{"formula": "Fe2CoPd5", "sg": "P4/mmm", "xc": "DFT-PBEsol", "net magnetic moment μ [μB per atom]": 1.24}
{"formula": "Cs2SnBrClI4", "sg": "I4mm", "case": "(001) biaxial strain, ε = -1.5%", "xc": "DFT (LDA)", "calculated Eg [eV]": 0.00}
{"formula": "ordered MoSe0.5Te1.5", "sg": "P3m1", "case": "(0001) biaxial strain, ε = +0.75%", "xc": "rev-vdW-DF2", "lattice parameter along the a axis [Å]": 3.502, "unit cell dimension c [Å]": 13.74, "theoretical density [g/cm³]": 7.439, "nearest-neighbor distance averaged over all atoms [Å]": 2.677, "minimum first-shell coordination distance d_min of Mo [Å]": 2.575, "distance from molybdenum to the furthest atom in its first coordination sphere [Å]": 2.735}
{"formula": "Cs2SbNbO6", "sg": "P4/mmm", "xc": "DFT-PBEsol", "theoretical density [g/cm³]": 6.903, "nearest-neighbor distance averaged over all atoms [Å]": 2.214, "lattice parameter along the a axis [Å]": 4.112, "unit cell dimension c [Å]": 8.200, "⟨dNN⟩ (Cs site, 12-fold coordination) [Å]": 2.905}
{"formula": "ordered W0.5Mo0.5O3", "sg": "P4/mmm", "case": "67% unlike-species pairs, P4/mmm ordering", "xc": "DFT-PBE", "V/N [Å³/atom]": 14.0}
{"formula": "Ta2O5", "sg": "Cm", "case": "+1.6% uniaxial strain along [001]", "xc": "DFT-PBE", "distance from tantalum to the furthest atom in its first coordination sphere [Å]": 2.293, "strain averaged over the two transverse directions [%]": -0.369}
{"formula": "Hf3Ti2MoN6", "sg": "Pm", "case": "(010) biaxial strain, ε = -0.8%", "xc": "DFT-PBEsol", "V/N [Å³/atom]": 10.3}
{"formula": "In2GaAlO6", "sg": "P-6m2", "case": "[0001] axis strained uniaxially by +2.25%", "xc": "DFT-PBEsol", "strain averaged over the two transverse directions [%]": -0.640}